Calculated properties

compound, symmetry, system, method, remark, effective mass of electrons [m_0]
C10H6F6N2O2, P-1, at 4 GPa, HSE06+D3(BJ), -, 1.72
C18H12N4, P-1, -, PBEsol+D3(BJ), -, 1.64
AlAsSiS, P3m1, -1% biaxial strain in the (0001) plane, HSE06+D3, -, 0.55
LiNb13O33, C2/m, +1.5% shear strain between [100] and [010], BEEF-vdW, "doubtful: the cells may differ in a second way, such as a distortion that only some of them made, so their differences needn't come from the stated change", 0.88
KAuS2, Cmcm, -, HSE06, -, 0.53
AgNCO, R3m, on the lattice of NaNCO, OFR2, -, 0.62
HfZrSi4C6, Cm, +2% biaxial strain in the (001) plane, HSE06, -, 0.35
CsKGe2P2, P3m1, -, r2SCAN, -, 0.45
BS (boron monosulfide), Fmm2, on the lattice of BSe, rev-vdW-DF2, -, 0.44
KInCl3, R3, -, r2SCAN, -, 0.61
Mg3Hg2Te5, I-4m2, -, mTASK, -, 0.24
Na2MgBr2Cl2, I4/mmm, -, PBEsol, -, 0.33
carbon dioxide-I, -, at 2 GPa, HSE06+D3, -, 0.71
PbNiC2O6, R-3m, -, r2SCAN, doubtful, 1.80
In2GaSe2S, P3m1, at 1.5 GPa, r2SCAN+D3(BJ), -, 0.13
C10H6In2F4N4, C2/m, -, rVV10, -, 1.42
Ge2H7N3O2, P-1, -, LDA, -, 1.53
Rb2SiAsP, Ima2, on the lattice of K2SiAsP, PBEsol, -, 0.66
Cs2PbZn2S4, C2/m, -, LDA, -, 0.49
Cs8SeSTe2, P2/m, on the lattice of Rb8SeSTe2, r2SCAN, -, 0.33
Au4Ga4TeSe7, Pm, -, PBEsol, -, 0.43
Ca3MgGe4O12, Pm, -, PBEsol, -, 0.49
CdGeO3 (cadmium metagermanate), R-3c, at 5 GPa, LDA, -, 0.20
PbZnTe2, R3m, -, rSCAN, doubtful, 0.18